Formula, Symmetry, Case, Theory, Remark, ¹⁷O principal hyperfine coupling constant (smallest in magnitude) [MHz], ¹⁷O A-tensor eigenvalue of intermediate magnitude [MHz], Principal component of A(¹⁷O) with the largest absolute value [MHz], Core contribution to the ¹⁷O Fermi contact term [MHz]
A-La2O3, -, "complex formed by an O self-interstitial and an O self-interstitial, charge -1, spin 1/2, about C1 symmetry, nucleus: O with 1 O at 1.44 Å and 4 La at 2.47 to 3.11 Å, part of the defect, 4.31 Å from the atom with the most spin", HSE, this charge is never the stable one, 0.16, -0.23, -0.50, 0.13
monoclinic ZrO2, P21/c, "Co on Zr's site, charge -2, spin 3/2, about C1 symmetry, nucleus: O with 3 Zr at 2.10 to 2.19 Å and 1 Co at 2.32 Å, 2.32 Å from the atom with the most spin", HSE, -, -6.71, -6.86, -12.0, 0.77
rutile SnO2, P42/mnm, "Ca on the Sn site, charge +1, spin 3/2, about Cs symmetry, nucleus: O with 2 Sn at 2.13 to 2.14 Å and 1 Ca at 2.32 Å, with the most spin, mean of 3 alike", HSE, the ground state is unsure, 26.7, 27.8, -103, 36.9
monoclinic HfO2, -, "complex formed by S on the O site and Sn on the Hf site, charge -1, spin 1/2, on the O site with 3 Hf at a mean 2.08 Å, about C1 symmetry, nucleus: O with 3 Hf at 2.09 to 2.24 Å and 1 Sn at 2.13 Å, 2.13 Å from the atom with the most spin", HSE, this charge is never the stable one, -77.6, -77.9, -105, 6.06